{"formula": "triclinic O8Se3Sr2", "sg": "P-1", "xc": "r²SCAN", "linear pressure coefficient of E_g [meV/GPa]": -49.4, "calculated volume deformation potential of the band gap a_V [eV]": 1.39, "calculated hydrostatic deformation potential of the lowest direct gap (dE/d ln V) [eV]": 1.97, "K [GPa]": 28.2}
{"formula": "monoclinic La3Ru2Si4", "sg": "C2/m", "xc": "r²SCAN", "volume-specific absorption cross-section σ_abs/V of a small sphere in H₂O (400–700 nm) [μm²/μm³]": 15, "volume-specific absorption cross-section σ_abs/V of a small sphere in H₂O (700–1350 nm) [μm²/μm³]": 6.2}
{"formula": "tetragonal In4NbRh5", "sg": "P4/mmm", "xc": "r²SCAN", "Nb-4d N(E_F) per eV per Nb atom": 1.80, "Rh-4d N(E_F) per eV per Rh atom": 0.54, "In-5s N(E_F) per eV per In atom": 0.025, "In-5p N(E_F) per eV per In atom": 0.15}
{"formula": "tetragonal Ga2NiPt4Sc", "sg": "P4/mmm", "xc": "r²SCAN", "magnetisation μ_0M [T]": 0.037, "spin polarization at the Fermi level [%]": 11}
{"formula": "N3S4O2F", "sg": "P21/c", "xc": "r²SCAN+rVV10", "average QTAIM charge of N [e]": -1.52, "average QTAIM charge of S [e]": 2.00, "average QTAIM charge of O [e]": -1.36, "average QTAIM charge of F [e]": -0.73}
{"formula": "CaNi2Al3", "sg": "Cmcm", "xc": "r²SCAN", "C44 [GPa]": 72.5, "C55 [GPa]": 59.0, "C66 [GPa]": 34.4}
{"formula": "rhombohedral Am2NO", "sg": "R-3m", "xc": "r²SCAN", "nearest-neighbour Am–N distance [angstrom]": 2.50, "nearest-neighbour Am–O distance [angstrom]": 2.53}
{"formula": "trigonal copper(II) telluride", "sg": "P-3m1", "xc": "r²SCAN+rVV10", "worst-axis ρ_0λ [×10⁻¹⁶ Ω m²]": 40.8}
{"formula": "monoclinic Ge2IrY2", "sg": "C2/m", "xc": "r²SCAN", "nearest-neighbour Ir–Ge distance [angstrom]": 2.49, "nearest-neighbour Y–Ir distance [angstrom]": 2.97}
{"formula": "tetragonal MgZr3", "sg": "I4/mmm", "xc": "r²SCAN", "average QTAIM charge of Mg [e]": 1.42, "average QTAIM charge of Zr [e]": -0.47}
{"formula": "monoclinic C10H14O3", "sg": "P2_1", "xc": "r²SCAN+rVV10", "C 2p PDOS per atom integrated over occupied states": 2.8, "centroid of the occupied C 2p PDOS (E_VBM = 0) [eV]": -4.78, "H 1s PDOS per atom integrated over occupied states": 0.7, "centroid of the occupied H 1s PDOS (E_VBM = 0) [eV]": -4.91, "O 2p PDOS per atom integrated over occupied states": 4.6, "centroid of the occupied O 2p PDOS (E_VBM = 0) [eV]": -4.30}
{"formula": "tetragonal CaPPd5", "sg": "P4/mmm", "xc": "r²SCAN", "density of states at the Fermi level [per eV per atom]": 0.22}
{"formula": "orthorhombic AtBaMnO2", "sg": "Cmcm", "xc": "r²SCAN+U+rVV10", "calculated bandgap [eV]": 2.3}
{"formula": "triclinic C8H14CdCl2N6O2", "sg": "P-1", "xc": "r²SCAN+rVV10", "VB1–VB2 splitting [eV]": 0.03}
{"formula": "triclinic C13H10BrNO2", "sg": "P-1", "xc": "r²SCAN+rVV10", "a-axis hole effective mass [m_e]": 1.6, "hole effective mass at 10° from [11−1] [m_e]": 45}
{"formula": "orthorhombic Ge2La6Sn", "sg": "Immm", "xc": "r²SCAN", "La 5d PDOS per atom integrated over occupied states": 2.2, "DOS-weighted average of E − E_F over occupied La 5d states [eV]": -1.34, "La 4f PDOS per atom integrated over occupied states": 0.1, "DOS-weighted average of E − E_F over occupied La 4f states [eV]": -1.13, "Sn 5s PDOS per atom integrated over occupied states": 1.4, "DOS-weighted average of E − E_F over occupied Sn 5s states [eV]": -7.02}
{"formula": "C10H13Cl3S2Se", "sg": "P-1", "xc": "HSE", "calculated bandgap [eV]": 3.5}
{"formula": "monoclinic C11H16O8", "sg": "P2_1", "xc": "r²SCAN+SOC", "valence-band spin-splitting energy [meV]": 0.00, "conduction-band spin splitting [meV]": 0.00}
{"formula": "tetragonal AuPd8", "sg": "I4/mmm", "xc": "r²SCAN", "remark": "metallic, and in good metals electrons carry most of the heat", "B/G ratio": 3.86, "speed of sound (longitudinal) [km/s]": 4.37, "v_t [km/s]": 1.92, "v_m [km/s]": 2.17, "characteristic Debye temperature Θ [K]": 260, "κ_min [W/m·K]": 0.74}
{"formula": "tetragonal lithium monosilicide", "sg": "I4_1/a", "xc": "r²SCAN", "reflectivity (450 nm) [%]": 52, "reflectivity (550 nm) [%]": 53, "reflectivity (633 nm) [%]": 51, "reflectivity (650 nm) [%]": 51}
{"formula": "orthorhombic BiCr2O8Ta", "sg": "Cmmm", "xc": "r²SCAN+U", "m_h* (∥ b) [m_e]": 1.9, "m*_h,∥c [m_e]": 3.6, "a-axis hole effective mass [m_e]": 14}
{"formula": "triclinic chromium phosphorus tetrasulfide", "sg": "P-1", "xc": "r²SCAN+rVV10", "C44 [GPa]": 9.6, "C55 [GPa]": 9.2, "C66 [GPa]": 7.7, "C14 [GPa]": -0.1, "C15 [GPa]": -4.3, "C16 [GPa]": 3.9}
{"formula": "monoclinic CeCl2Se2", "sg": "C2/m", "xc": "r²SCAN+rVV10", "m*_DOS (electrons) [m_e]": 28, "electron effective density of states (Nc) at 300 K [cm⁻³]": 3.7e+21, "energy separation to the next conduction band [eV]": 0.05, "hole effective mass m_h* [m_e]": 2.4, "in-plane hole effective mass m*_h,∥ [m_e]": 4.6, "effective hole mass for density of states calculations [m_e]": 8.1}
{"formula": "monoclinic Cl6CuHgTl2", "sg": "C2/m", "xc": "r²SCAN+U+rVV10", "⟨V_Bader⟩(Tl) [Å³]": 31.2, "⟨V_Bader⟩(Cu) [Å³]": 11.1, "⟨V_Bader⟩(Hg) [Å³]": 21.5, "⟨V_Bader⟩(Cl) [Å³]": 28.0}
{"formula": "tetragonal AlCrNiO4", "sg": "P4_1", "xc": "r²SCAN+U shifted to the HSE06 gap", "direct absorption onset at α = 1 μm⁻¹ [eV]": 4.01, "calculated absorption edge offset above E_g [eV]": 0.09, "direct absorption onset at α = 10 μm⁻¹ [eV]": 4.34, "α at 589 nm (direct transitions only) [per μm]": 0.00, "η_max of an ideal 0.5 μm thick solar cell (direct transitions only) [%]": 0.0}
{"formula": "monoclinic C3H4FeO5", "sg": "Pc", "xc": "r²SCAN+U+rVV10", "shear modulus [GPa]": 9.2, "Young's modulus E [GPa]": 24.5, "Poisson's ratio σ": 0.33, "mass per unit volume [g cm⁻³]": 2.27, "K [GPa]": 23.3, "elastic anisotropy index Aᵁ": 1.8}
{"formula": "Ca2LaFe3O8", "sg": "Pmc21", "xc": "r²SCAN+U", "O 2p PDOS per atom integrated over occupied states": 5.2, "centroid of the occupied O 2p PDOS (E_VBM = 0) [eV]": -2.71}
{"formula": "orthorhombic GeSeTe3Zr", "sg": "Cmc2_1", "xc": "HSE", "calculated bandgap [eV]": 0.9}
{"formula": "tetragonal Te4Zr5", "sg": "I4/m", "xc": "r²SCAN", "density of states at the Fermi level [per eV per atom]": 0.62}
{"formula": "orthorhombic AuFe5Pd6", "sg": "Immm", "xc": "r²SCAN", "worst-axis ρ_0λ [×10⁻¹⁶ Ω m²]": 14.7, "current spin polarization [%]": 77}
{"formula": "GdCrVO6", "sg": "Cc", "xc": "r²SCAN+U", "mean Gd spin magnetic moment including the spin polarization it induces [μ_B]": 7, "mean Cr spin magnetic moment including the spin polarization it induces [μ_B]": 2}
{"formula": "monoclinic Mn9O20Ti", "sg": "C2/m", "xc": "r²SCAN+U", "ΔE_hull [meV per atom]": 88, "mass per unit volume [g cm⁻³]": 4.31}